Q: What does MACE-MPA-0 (machine-learned potential) give for MgHg3S2Se2 (space group R3m)?
A: The bulk modulus B<sub>0</sub> is 44 GPa.

Task: estimate the PET-OMat-S (machine-learned potential) result for intermetallic HfCoAl<sub>5</sub> (space group P4/mmm, no. 123).
Answer: bulk modulus B<sub>0</sub> 112 GPa

Task: estimate the PET-OMat-S (machine-learned potential) result for Cd2UP2O10 (space group C2/m).
Answer: bulk modulus B<sub>0</sub> 73 GPa

Task: estimate the SevenNet-l3i5 (machine-learned potential) result for MnRh4Au (space group P-1).
Answer: bulk modulus B<sub>0</sub> 190 GPa